First-principles data

crystal  symmetry  theory  result
CsCaSb  P4/nmm  an optimally tuned hybrid with spin-orbit coupling  theoretical band-gap energy 2.76 eV
BaZn(SeO3)2  R-3  PBE  formation energy from the elements -1.45 eV per atom
InSiI5  C2/c  r2SCAN+rVV10  calculated density 4.40 g/cm3; energy relative to competing phases 36 meV atom⁻¹; cohesion energy 2.57 eV per atom
TlFeF3  Cmmm  r2SCAN+U  volume 14.6 Å3/atom